[r2SCAN] Sn3Ir2NiScLa2 [Amm2, #38]: average atomic basin volume of lanthanum from Bader analysis = 20.9 Å³, average atomic basin volume of scandium from Bader analysis = 11.4 Å³, average atomic basin volume of nickel from Bader analysis = 16.6 Å³, average atomic basin volume of iridium from Bader analysis = 27.4 Å³, average atomic basin volume of tin from Bader analysis = 23.0 Å³
[HSE06] K3Y3PaS8 (potassium yttrium protactinium sulfide) [R-3m, #166]: calculated energy gap = 1.80 eV
[r2SCAN] In2GeF6 [Fm-3m, #225]: electron effective mass m* = 0.55 m₀
[r2SCAN+rVV10] UH2P2O6 [P-3m1, #164]: mass density = 4.44 g/cm3
[r2SCAN+U] Cs2Mn(SO4)2·6H2O [P21/c]: elastic modulus c46 = -0.2 GPa
[r2SCAN] Ni-Cu compound Ni3Cu13 [Amm2, #38]: resistivity × MFP, worst axis = 9.95 ×10⁻¹⁶ Ω m²
[r2SCAN] TlSr4Al2O9 (thallium strontium aluminum oxide) [I4/mmm, #139]: colour parameter L* = 36, color coordinate a* = 15, CIELAB b* = -6, CIELAB chroma C* = 16
[r2SCAN] Ca2HfPt7As3 [I-4m2]: average atomic basin volume of calcium from Bader analysis = 13.2 Å³, average atomic basin volume of hafnium from Bader analysis = 11.5 Å³, average atomic basin volume of platinum from Bader analysis = 21.0 Å³, average atomic basin volume of arsenic from Bader analysis = 18.2 Å³
[r2SCAN] WMoRh [I4mm]: electric field gradient Vzz at Rh = -1.86 ×10²¹ V/m², EFG asymmetry (Rh) = 0.00
[r2SCAN] Sc4OsHg3 [P4/mmm]: density of electronic states at εF = 0.64 per eV per atom
[r2SCAN+U shifted to the HSE06 gap] CaMn2SnO6 (calcium manganese tin oxide) [R3, #146]: n∞ = 2.48, electronic dielectric constant = 6.14, n(589 nm) = 3.27, zero-frequency electronic birefringence Δn(0) = 0.037, birefringence at a wavelength of 589 nm = 0.131, photon energy at which the direct absorption coefficient reaches 1 μm⁻¹ = 1.88 eV
[r2SCAN] TcOF2 [Pnna, #52]: volume = 14.1 Å3/atom
[r2SCAN] Ba3P4O13 [P1, #1]: K/μ = 2.14, longitudinal elastic wave velocity (vl) = 4.63 km/s, shear sound velocity = 2.49 km/s, average sound speed v_avg = 2.78 km/s, θ_Debye = 333 K, minimum lattice thermal conductivity κ_min = 0.87 W m-1 K-1
[r2SCAN] Nd-Tl compound Nd3Tl [Pm-3m, #221]: imaginary part of the interband dielectric function at 3 eV = 8.8, imaginary part of the interband dielectric function at 5 eV = 8.9
[r2SCAN] Am2GeMoO8 [I-4]: calculated energy gap = 0.33 eV
[r2SCAN] Rh-Co-Ga compound Rh2CoGa [P4/mmm, #123]: Rh–Co nearest-neighbor distance = 2.58 Å, Rh–Ga nearest-neighbor distance = 2.58 Å